Computed values

r2SCAN meta-GGA predicts that tetragonal burnt lime (CaO) in #87 has an E<sub>form</sub> of -3.11 eV per atom. When CaO (cubic, Fm-3m) is measured, the formation enthalpy is -635.1 kJ/mol, or -3.291 eV/atom (298 K).
r2SCAN meta-GGA predicts that rhombohedral B5 Hf2 Li1 Mg1 in #166 has an E<sub>form</sub> of -0.76 eV per atom.
r2SCAN meta-GGA gives tetragonal B1 Fe5 Ge2 in #140 an E<sub>form</sub> of -0.02 eV per atom.
r2SCAN0 gives orthorhombic ordered Cs<sub>0.9375</sub>Na<sub>0.0625</sub>CaIBr<sub>2</sub> in #42 an E<sub>form</sub> of -2.19 eV per atom.
r2SCAN+rVV10 predicts that CdI2-type manganous iodide has an E<sub>form</sub> of -0.81 eV per atom. In the lab, MnI2 (P-3m1) shows a formation enthalpy of -59.3 kcal/mol (298 K).
r2SCAN meta-GGA predicts that Cu5CdV2O12 in Pn-3 has an E<sub>form</sub> of -1.33 eV per atom.
r2SCAN+U predicts that FeVO3 in R-3 has an E<sub>form</sub> of -2.12 eV per atom.
r2SCAN meta-GGA predicts that orthorhombic As6 Pd2 Rh1 in #61 has an E<sub>form</sub> of -0.39 eV per atom.
r2SCAN meta-GGA gives orthorhombic Ni2 Pt1 in #63 an E<sub>form</sub> of -0.10 eV per atom.
r2SCAN meta-GGA predicts that KPt2Ge in I4/mcm has an E<sub>form</sub> of -0.28 eV per atom.
r2SCAN meta-GGA gives orthorhombic Re4 Si1 Ti1 in #65 an E<sub>form</sub> of -0.39 eV per atom.
r2SCAN+rVV10 predicts that monoclinic Ba4 P2 S1 in #9 has an E<sub>form</sub> of -1.63 eV per atom.